{"compound": "Ge5Se6", "space_group": "No. 12", "system": "(131)-oriented surface, outermost layer Ge3Se3 (out of Ge5Se6), subsurface Ge5Se6", "method": "r2SCAN", "WF [eV]": 4.8}